At the HSE06 level, a Si dangling bond (backed by two Si and one O) near the interface of HfO2 on Si(001) (0.4 Å into the Si from interface 1, the upper (001) face of Si against HfO2, total charge -1, reaction: Si-H + H in a bond of the channel → bare Si + H2) (remark: one path at one site in one model; the bonds that change differ from those named; this method missed its lab check) shows an energy of the initial state relative to the neutral dangling bond alone, H2 in the gas and an electron at the conduction edge of Si of -0.32 eV, an energy of the transition state relative to the neutral dangling bond alone, H2 in the gas and an electron at the conduction edge of Si of 0.82 eV and an energy of the final state relative to the neutral dangling bond alone, H2 in the gas and an electron at the conduction edge of Si of 0.23 eV.